beta-B2O3 [Cmc21], (010) surface by DFT (r2SCAN) => ionization energy 8.26 eV
tetragonal Y4In2O (yttrium indium oxide) [I4/mmm, No. 139], (001) face by DFT (r2SCAN) => ionization energy 3.25 eV